At the DFT (PBEsol) level, a neutral phosphorus-on-nickel antisite (P_{Ni}) in magnesium nickel phosphide MgNi4P2 [P42/mnm] (relative to the pure elements, supercell of 28 atoms) shows a formation enthalpy of 1.44 eV.
At the DFT (r2SCAN) level, a neutral copper-on-palladium antisite (Cu_{Pd}) (site 6 of 7) in Pd14CuBi intermetallic [Amm2] (relative to the pure elements, supercell of 32 atoms) shows a formation enthalpy of 0.10 eV.
According to hybrid DFT (HSE06), a neutral gold-on-calcium antisite (Au_{Ca}) (next to 4 Au, 8 Ca and 1 Sr) in SrCa2Au intermetallic [P4mm] (relative to the pure elements, supercell of 32 atoms) (remark: doubtful: it includes the strain energy of another functional's geometry) has a formation enthalpy of -0.24 eV.
According to hybrid DFT (HSE06), a neutral Na vacancy in NaBiTi2O6 [P4mm] (40-atom cell, from the pure elements) (remark: doubtful: it includes the strain energy of another functional's geometry) has a formation enthalpy of 5.25 eV.
According to DFT (LDA), a neutral copper vacancy (V_{Cu}) in barium copper nitride Ba2CuN2 [I4/mmm] (relative to the pure elements, supercell of 25 atoms) (remark: doubtful: it includes the strain energy of another functional's geometry) has a formation enthalpy of 2.74 eV.
At the DFT (r2SCAN) level, a neutral aluminum vacancy (V_{Al}) in zirconium tungsten aluminum carbide Zr3W3Al2C4 [P-3m1] (relative to the pure elements, supercell of 48 atoms) shows a formation enthalpy of 2.91 eV.
At the DFT (PBEsol) level, neutral interstitial helium (He_{i}) in Ag2Cu intermetallic [P4/mmm] (Ag-rich environment, 24 atoms per supercell) shows a formation enthalpy of 3.13 eV.
At the DFT (r2SCAN) level, neutral interstitial copper (Cu_{i}) in calcium titanium oxide Ca6TiO8 [Fm-3m] (relative to the pure elements, supercell of 30 atoms) (remark: doubtful) shows a formation enthalpy of 2.94 eV.